adsorbate-free Mo(110), N atom (bonded to H and 2 C, and to Mo of the surface) of intact adsorbed HNEt2, adsorbate coverage of 0.89 per nm² by PBEsol ΔSCF on r²SCAN+rVV10 geometries (remark: its lab check passed, but had no case like this) => E_B(N 1s) (E_F = 0, calibrated to one experimental line) 399.87 eV
isolated Sn adatom at the A-type step (square microfacet) of Re(0001) by r²SCAN+rVV10 => d_NN(Re) at the step foot 2.85 Å, atoms-in-molecules (Bader) charge at the step foot 0.14 e, magnitude of the Hirshfeld spin moment at the step's foot 0.00 μB
non-crystalline HfSiO4, reaction Hf-O + H2S → Hf-SH + H-O of one molecule with one Hf-O bond, one bond chosen as representative, 2.06 Å long, coordination 6 O at the attacked Hf and 3 Hf at the leaving O, angles to the bond at that O 111° and 115° by transition-state theory on r²SCAN+rVV10 (remark: not checked against measurements; a learned potential made the glass; other bonds change too; may be several orders of magnitude too high; the search is unsure in glasses with a metal; the attacked bond doesn't fully break; no tunnelling or back reaction) => log₁₀ of the elementary-step rate constant in s⁻¹ once the molecule has reached the bond, at 25 °C 2.9, log10 of the reaction rate per bond in s⁻¹ at 25 °C, in equilibrium with the gas at 1 bar -20.7
rhodium silicide (No. 62), point defect Re_Si by optB86b-vdW on r²SCAN geometries (remark: not checked against measurements) => solution energy of Re relative to bulk Re and bulk Si 4.07 eV
bare GaAs(110), reaction H2S → SH* + H* (dissociative adsorption), 1.35 nm² cell by transition-state theory on rev-vdW-DF2//r²SCAN+rVV10 (remark: r2SCAN+rVV10 missed its lab check on barriers) => log10 k_ads→TS (k in s⁻¹) at 300 °C 5.0, log10 k_ads→TS (k in s⁻¹) at 400 °C 6.1
near-interface O vacancy in interface model 2 of SiO2 on Si(001), 1.4 Å into the Si from interface 1, total charge 0, reaction: Si-Si + H2S → Si-SH + H-Si by RPBE (remark: one path at one site in one model; may include a change elsewhere in the stack; not checked against measurements) => barrier for the forward reaction 1.04 eV, activation energy for the reverse reaction, E_a,r 1.55 eV, reaction energy -0.51 eV
Si(100)-(2×1), with one H on each dimer atom, band of the rock of CH2 bonded to two C (mixed with the rock of CH3 bonded to C; one mode per cell) at the reacting site after the step Si-H* + Ru(EtCp)(dmpd) → Si-Ru(EtCp)* + Hdmpd (dmpd = 2,4-dimethylpentadienyl), 1.2 nm² cell by DFT (PBEsol) (remark: not checked against measurements; the product may have lower forms) => IR band intensity per simulation cell (electric field along the surface normal) 1.9 km/mol
isolated Hf adatom at the A-type step (square microfacet) of Pt(111) by transition-state theory on r²SCAN+rVV10 with PBEsol's prefactor (remark: this method missed its lab check on barriers; the adatom is metastable, as it's lower once it enters or rearranges the surface; the slab's magnetism may be an artefact) => single-path rate of terrace migration by hopping at 25 °C 8.6e+09 s⁻¹, single-path rate of terrace migration by hopping at 100 °C 2.7e+10 s⁻¹, single-path rate of terrace migration by hopping at 250 °C 9.6e+10 s⁻¹
amorphous In-Ga-Zn oxide (In:Ga:Zn = 2:1:2), O atom (bonded to 3 In and 1 Ga at 1.91 to 2.21 Å), defect-free, quenched sample 7 by r²SCAN with semicore states (remark: such values missed their lab check; a learned potential made the glass) => C_Q(¹⁷O) 1.05 MHz
amorphous mixed oxide of indium, gallium and zinc in the atomic proportions 2:3:1, H atom (neighbours Ga at 1.62 Å (which has 3 O), Ga at 1.98 Å (4 O); nearest O at 2.58 and 2.62 Å) at an O vacancy holding one H (charge 0; as H on metal; the missing O was bonded to 1 In and 2 Ga; nearest metals Ga at 1.8 Å, Ga at 2.0 Å, In at 2.5 Å, In at 2.6 Å and Ga at 3.5 Å) by HSE06 on r²SCAN geometries (remark: a learned potential made the glass; it may ionize in a larger cell; this form is never the stable one in HSE06) => s-orbital spin population in the atom's PAW sphere 0.003 electrons
Ni2Al3 (P-3m1), Zn migration by the vacancy mechanism, on Al's site, paired with a vacancy of Al by optB86b-vdW on r²SCAN geometries (remark: not checked against measurements; an upper bound; activation energies built on it missed their lab check) => activation energy for migration within the (001) plane 0.63 eV, E_m (3D), upper bound 0.97 eV, E_saddle,max (solute hops) − E_min (solute–vacancy pair) 0.51 eV
HF-covered hexagonal La2O3(0001) (11.6 HF per nm², starting from the bare surface), in-plane supercell area: 1.20 nm2 by r²SCAN+rVV10 (remark: a rebuilt layer, which a real surface needn't reach) => Q_Bader (mean) of added H bound to 1 O 0.59 e, average H–O distance for added H with 1 bonded O neighbours 0.971 Å
isolated TiO2(101) slab of 6 cation layers cleaved from bulk anatase (I41/amd), 2×1 cell, bare faces, 1 calcium in place of titanium and 1 oxygen vacancy per 39 Å² cell, dopants in the middle layers by r²SCAN+rVV10 (remark: not checked against measurements; the k-mesh can miss a band edge) => IP (surface with the higher vacuum level) 7.72 eV, ionisation potential referenced to the lower of the two faces' vacuum levels 7.64 eV, electron affinity (EA) at the higher-vacuum-level face 4.96 eV, electron affinity (EA) on the lower-vacuum-level side 4.89 eV, calculated energy band gap (counting any surface states) 2.76 eV
alpha-beryllium oxide, point defect V_Be, total magnetic moment 2 μB for q = 0 and 1 μB for q = -1 by HSE06 hybrid DFT (remark: the carrier changes its orbital on the way; such barriers missed their lab check, and real ones can be far lower) => Marcus activation energy for hole capture by the defect in charge state -1 0.18 eV
pristine monoclinic ZrO2(-111), etch step SF6(g) → F (on 1 Zr) + F (on 2 Zr) + SF4 (on 1 Zr), where the SF4 is held only through its F, with no bond from its S to the surface (SF6 breaking its S-F bond), in-plane supercell area: 1.33 nm2 by HSE06-D3(BJ)//r²SCAN+rVV10 (remark: not checked against measurements) => E(lowest product found) − E(separated reactants) for the same dissociation (product bonding may differ from the equation) -2.12 eV
bare Ag(111) substrate, ordered monolayer of the carboxylic acid C7H6O2 (R-COOH → RCOO* + ½ H2, R = phenyl) by optB88-vdW on rev-vdW-DF2 geometries (remark: this kind of calculation missed its lab check) => energetically most favorable coverage on a per-molecule basis (out of 3.47, 3.97 and 4.63) 4.63 molecules/nm²